First-principles data

| Formula | Method | Remark | log10 of the site-normalized forward rate constant in s⁻¹ at unit coverages, 200 °C | log10 of the site-normalized forward rate constant in s⁻¹ at unit coverages, 300 °C | log10 of the site-normalized forward rate constant in s⁻¹ at unit coverages, 400 °C | lg(k_rev/s⁻¹) at 300 °C, site-normalised, unit coverages |
|---|---|---|---|---|---|---|
| surface step RhH(PF3)2* + H* → Rh(PF3)2* + H2* on the Al/Rh-terminated (110) face of RhAl | harmonic transition-state theory on optB88-vdW//rev-vdW-DF2 | the same calculation in rev-vdW-DF2 missed its lab check on barriers; only an estimate, as no saddle converged | 9.5 | 10.2 | 10.7 | 11.8 |